Simulation summary

Compound	Space group	Functional	Result
SrCaCd	P4/nmm	PET-MAD-S 1.6 (machine-learned potential)	elastic constant C44 11.86 GPa; Poisson's ratio (Hill average) 0.329
CaV2PdO8	P-3	PET-MAD-S 1.6 (machine-learned potential)	elastic constant C44 53.10 GPa; Poisson's ratio (Hill average) 0.214; longitudinal speed of sound in a polycrystal 4.823 km/s; transverse speed of sound in a polycrystal 2.907 km/s; elastic Debye temperature 404.4 K
InBiTe2	R3m	DFT-PBEsol	elastic constant C44 21.20 GPa; Poisson's ratio (Hill average) 0.289; longitudinal speed of sound in a polycrystal 2.676 km/s; transverse speed of sound in a polycrystal 1.458 km/s; elastic Debye temperature 150.8 K
Ag2ZnIn	I-4m2	MACE-MPA-0 (machine-learned potential)	elastic constant C44 15.50 GPa; Poisson's ratio (Hill average) 0.407; longitudinal speed of sound in a polycrystal 3.062 km/s; transverse speed of sound in a polycrystal 1.210 km/s; elastic Debye temperature 154.2 K